According to PBEsol, Cu self-diffusion along the coincidence interface of Cu(111) with N-terminated TiN(111) (4:3 heterointerface supercell, azimuthal angle 30°, misfit strain of -2.4% and -2.4% accommodated in TiN) (remark: the same calculation in r2SCAN missed its lab check; an idealized interface; may depend on the cell's width) has an E^f_SIA (Cu) of 2.90 eV.